We ran r2SCAN on Co2 Ge1 Na2 O6 (C2/m) and found that its net magnetic moment μ is 0.0 μ_B/atom.

When Rb6PdGe4Cl24 (C2/m) is calculated with r2SCAN, the net magnetic moment μ is 0.0 μ_B/atom.

We ran r2SCAN+U on Cu3 K2 O12 Se4 (P-1) and found that its net magnetic moment μ is 0.0 μ_B/atom.

We ran r2SCAN+rVV10 on Ag2CdGa12Te20 (silver cadmium gallium telluride) (R3) and found that its net magnetic moment μ is 0.0 μ_B/atom.